DFT results

gallium silicate model compound SiF3-OGa(OH)2(H2O) undergoing Si–O rupture through acidic hydrolysis with H3O⁺ in aqueous medium, with 3 extra explicit water molecules and 1 M etchant, via an associative route by ωB97M-V/SMD//B3LYP-D4 (remark: this method missed its lab check; the change with temperature is unreliable; the metal has fewer neighbors than in many solids, so may react far more easily than its film; the metal may hold too few waters; forms with a further bridge, which can be much lower, were left out) → Gibbs energy barrier at 80 °C (largest rise from the reactants or any minimum reached first) 34.7 kJ/mol, log10 of the Eyring rate per bond in s⁻¹ (80 °C, 1 mol/L of etchant) 7.7, Gibbs energy barrier at 160 °C (largest rise from the reactants or any minimum reached first) 48.3 kJ/mol, log10 of the Eyring rate per bond in s⁻¹ (160 °C, 1 mol/L of etchant) 7.1
the aqueous cleavage of the Si-Br bond of SiH3-Br by water (helped by HF), 3 further explicit waters, etchant at 1 mol/L, associative path by ωB97M-V/SMD//B3LYP-D4 (remark: this method missed its lab check; the change with temperature is unreliable; another of the molecules may react from a side branch more easily; another path, with a much lower barrier, may be taken instead; rough, as its top isn't a saddle) → Gibbs energy barrier at 80 °C (largest rise from the reactants or any minimum reached first) 38.3 kJ/mol, log10 of the Eyring rate per bond in s⁻¹ (80 °C, 1 mol/L of etchant) 7.2
the aqueous oxidation of the Ge-Si bond of GeHF2-SiH3 (a cluster model of SiGe) by H2O2, 3 further explicit waters, etchant at 1 mol/L, multistep oxidation by ωB97M-V/SMD//B3LYP-D4 (remark: this method missed its lab check; the change with temperature is unreliable; ωB97M-V's barriers for Ge and SiGe are far above those from measured etch rates) → Gibbs energy barrier at 80 °C (largest rise from the reactants or any minimum reached first) 86.9 kJ/mol, log10 of the Eyring rate per bond in s⁻¹ (80 °C, 1 mol/L of etchant) 0.0
H3PO4-mediated hydrolytic B-O cleavage of BF2-OSi(OH)3 (a cluster representing borosilicate glass) in water, with 3 extra explicit water molecules and 1 M etchant, via an associative route by ωB97M-V/SMD//B3LYP-D4 (remark: this method missed its lab check; the change with temperature is unreliable; a deeper minimum may come first, from which it would be higher) → Gibbs energy barrier at 80 °C (largest rise from the reactants or any minimum reached first) 43.7 kJ/mol, log10 of the Eyring rate per bond in s⁻¹ (80 °C, 1 mol/L of etchant) 6.4, Gibbs energy barrier at 160 °C (largest rise from the reactants or any minimum reached first) 43.7 kJ/mol